With DD-r²SCAN, we obtain for gold at an interstitial site in monoclinic hafnium(IV) oxide (P2₁/c) (total magnetic moment 1 μB for q = 0 and 0 μB for q = -1) (remark: one charge is never the lowest (negative U); one vibration describes it poorly; such values missed their lab check) a Huang Rhys factor (charge 0, from the geometry of charge -1) of 68, an effective phonon energy (charge 0, along the 0/-1 configuration coordinate) of 21 meV, a Huang Rhys factor (charge -1, from the geometry of charge 0) of 52, an effective phonon energy (charge -1, along the 0/-1 configuration coordinate) of 20 meV and an emission width at 0 K (electron capture at charge 0) of 0.39 eV.